DFT results

## N vacancy near the heterointerface of Al0.25Ga0.75N grown pseudomorphically on GaN(0001), 6.2 Å into the GaN from interface 2, the N face, (000-1), of GaN against Al0.25Ga0.75N, at a site bonded to 4 Ga, Fermi level at the VBM of GaN, against N2 molecules
HISS results
remark: one site in one model; not checked against measurements
formation energy (charge +3): -0.65 eV
formation energy (charge +2): 0.25 eV
formation energy (charge +1): 1.10 eV
formation energy (charge 0): 4.71 eV
formation energy (charge -1): 8.38 eV

## gaseous MoOClBr⁻, doublet, anion of: bromochlorooxomolybdenum
B2GP-PLYP-D3(BJ)//ωB97X-D3(BJ) results
electronic energy of the quartet relative to the doublet: 0.32 eV